Simulation summary

r2SCAN+U gives FrLiWO4 (space group I-4) an average net Bader charge per Fr atom of 0.92 e, an average net Bader charge per Li atom of 0.90 e, an average net Bader charge per W atom of 2.97 e and an average net Bader charge per O atom of -1.20 e. r2SCAN+rVV10 gives CsRb2YBr6 (space group P21/c, monoclinic) an average net Bader charge per Cs atom of 0.85 e, an average net Bader charge per Rb atom of 0.86 e, an average net Bader charge per Y atom of 2.10 e and an average net Bader charge per Br atom of -0.78 e. r²SCAN gives Y2Zn3Si (space group Pmm2, orthorhombic) an average net Bader charge per Y atom of 1.68 e, an average net Bader charge per Zn atom of -0.71 e and an average net Bader charge per Si atom of -1.22 e. r²SCAN gives Ca2Au3Si (space group Cm, monoclinic) an average net Bader charge per Ca atom of 1.44 e, an average net Bader charge per Au atom of -1.03 e and an average net Bader charge per Si atom of 0.21 e. r²SCAN predicts that Y6Zn23C (space group Fm-3m, cubic) has an average net Bader charge per Y atom of 1.63 e, an average net Bader charge per Zn atom of -0.33 e and an average net Bader charge per C atom of -2.25 e. r²SCAN predicts that V2Ni6Cu (space group P42/mnm, tetragonal) has an average net Bader charge per V atom of 1.14 e, an average net Bader charge per Ni atom of -0.34 e and an average net Bader charge per Cu atom of -0.22 e. r²SCAN predicts that CaMg2Zn6 (space group P6/mmm, hexagonal) has an average net Bader charge per Ca atom of 1.30 e, an average net Bader charge per Mg atom of 1.55 e and an average net Bader charge per Zn atom of -0.74 e. r²SCAN gives K2Al2O(PO4)2 (space group P-1) an average net Bader charge per K atom of 0.90 e, an average net Bader charge per Al atom of 2.58 e, an average net Bader charge per P atom of 3.89 e and an average net Bader charge per O atom of -1.64 e. r2SCAN+U predicts that RbCoOs2O8 (space group C2/m) has an average net Bader charge per Rb atom of 0.91 e, an average net Bader charge per Co atom of 1.50 e, an average net Bader charge per Os atom of 2.48 e and an average net Bader charge per O atom of -0.92 e. r²SCAN predicts that Zr3Pt12Al (space group P4/mmm, tetragonal) has an average net Bader charge per Zr atom of 1.96 e, an average net Bader charge per Pt atom of -0.66 e and an average net Bader charge per Al atom of 2.08 e. r²SCAN gives YSnGe2 (space group P4/mmm, tetragonal) an average net Bader charge per Y atom of 1.62 e, an average net Bader charge per Sn atom of -0.23 e and an average net Bader charge per Ge atom of -0.69 e. r2SCAN+rVV10 gives TlHgCdCl5 (space group C2/c, monoclinic) an average net Bader charge per Tl atom of 0.78 e, an average net Bader charge per Hg atom of 0.90 e, an average net Bader charge per Cd atom of 1.24 e and an average net Bader charge per Cl atom of -0.58 e. r2SCAN+U predicts that Ni9O10 (space group P-1) has an average net Bader charge per Ni atom of 1.33 e and an average net Bader charge per O atom of -1.20 e. r²SCAN predicts that Ba2ZrTaS6 (space group R-3m, rhombohedral) has an average net Bader charge per Ba atom of 1.58 e, an average net Bader charge per Zr atom of 2.05 e, an average net Bader charge per Ta atom of 2.06 e and an average net Bader charge per S atom of -1.21 e. r²SCAN gives PrPm3Sm2N6 (space group C2/m, monoclinic) an average net Bader charge per Pr atom of 1.84 e, an average net Bader charge per Pm atom of 1.85 e, an average net Bader charge per Sm atom of 1.86 e and an average net Bader charge per N atom of -1.85 e. r²SCAN predicts that CrNiPt2 (space group I4/mmm, tetragonal) has an average net Bader charge per Cr atom of 1.12 e, an average net Bader charge per Ni atom of 0.25 e and an average net Bader charge per Pt atom of -0.69 e. r2SCAN+rVV10 gives In6SnI8 (space group R-3, rhombohedral) an average net Bader charge per In atom of 0.64 e, an average net Bader charge per Sn atom of 0.95 e and an average net Bader charge per I atom of -0.60 e. r²SCAN gives MgCoGe2 (space group Cmcm) an average net Bader charge per Mg atom of 1.61 e, an average net Bader charge per Co atom of -0.77 e and an average net Bader charge per Ge atom of -0.42 e. r²SCAN predicts that Ru6SiP3 (space group P21/m) has an average net Bader charge per Ru atom of -0.04 e, an average net Bader charge per Si atom of 0.59 e and an average net Bader charge per P atom of -0.12 e. r2SCAN+U predicts that SrMn(PO4)2 (space group P-1, triclinic) has an average net Bader charge per Sr atom of 1.71 e, an average net Bader charge per Mn atom of 2.02 e, an average net Bader charge per P atom of 3.85 e and an average net Bader charge per O atom of -1.43 e. r2SCAN+rVV10 predicts that SrSnSe2 (space group P4/mmm, tetragonal) has an average net Bader charge per Sr atom of 1.50 e, an average net Bader charge per Sn atom of 0.89 e and an average net Bader charge per Se atom of -1.20 e. r²SCAN gives LaMg4Co (space group Pmma) an average net Bader charge per La atom of 0.87 e, an average net Bader charge per Mg atom of 0.83 e and an average net Bader charge per Co atom of -3.86 e. r²SCAN gives La2Mg3Ag2 (space group C2/m, monoclinic) an average net Bader charge per La atom of 1.12 e, an average net Bader charge per Mg atom of 0.87 e and an average net Bader charge per Ag atom of -2.43 e. r²SCAN gives Y8Pt (space group P-62m) an average net Bader charge per Y atom of 0.33 e and an average net Bader charge per Pt atom of -2.61 e.